Within r2SCAN+rVV10, C18H11N3O2 (P1) is found to have a Bader volume averaged over C sites of 10.3 Å³, a Bader volume averaged over H sites of 6.2 Å³, a Bader volume averaged over O sites of 17.1 Å³ and a Bader volume averaged over N sites of 16.7 Å³.
LaYZnGa (F-43m) was studied in r2SCAN meta-GGA, where its Bader volume averaged over La sites equals 24.4 Å³, its Bader volume averaged over Y sites equals 18.3 Å³, its Bader volume averaged over Zn sites equals 26.0 Å³ and its Bader volume averaged over Ga sites equals 30.5 Å³.